At the transition-state theory on rev-vdW-DF2//r2SCAN+rVV10 level, the reaction SiF4(g) → SiF3* + F* (dissociative adsorption) at two bonded surface atoms (bare Si and bare Si) on otherwise H-covered Si(110) (1.25 nm² cell) (remark: r2SCAN+rVV10 missed its lab check on barriers) shows a log10(r/s⁻¹) per free site from the gas at 1 Torr and 400 °C of -0.3, a log10(r/s⁻¹) per free site from the gas at 1 Torr and 600 °C of 0.3, a log10(r/s⁻¹) per free site from the gas at 1 Torr and 800 °C of 0.7, a log10(r/s⁻¹) per free site from the gas at 1 Torr and 1000 °C of 1.0 and a log10 surface reaction rate constant (s⁻¹, from the adsorbed state, 400 °C) of 8.2.
At the transition-state theory on HSE06-D3(BJ)//r2SCAN+rVV10 level, the etch step (*O)Si(CH3)3 + COF2(g) → (*O)SiF(CH3)2 + CH3(COF)(g) (COF2 replacing CH3) on trimethylsilylated α-cristobalite SiO2(101) with 2.4 OSiMe3 and 2.4 OH per nm² (surface unit cell of 1.63 nm²) (remark: r2SCAN+rVV10 missed its lab check on barriers; the saddle may be that of another motion) shows a log10(rate/s⁻¹) per free site, from the gas at 1 Torr and 25 °C of -24.4, a log10(rate/s⁻¹) per free site, from the gas at 1 Torr and 250 °C of -13.9, a log10(rate/s⁻¹) per free site, from the gas at 1 Torr and 600 °C of -8.1, a log10 k_ads→TS (s⁻¹) at 25 °C, adsorbed state as reactant of -17.5, a log10 k_ads→TS (s⁻¹) at 250 °C, adsorbed state as reactant of -5.4 and a log10 k_ads→TS (s⁻¹) at 600 °C, adsorbed state as reactant of 1.0.